Computed values

1. Mg2Ga (C2/m, monoclinic): r²SCAN+rVV10 (remark: doubtful: it includes the strain energy of another functional's geometry) E − E(P-62c) 83.01 meV per atom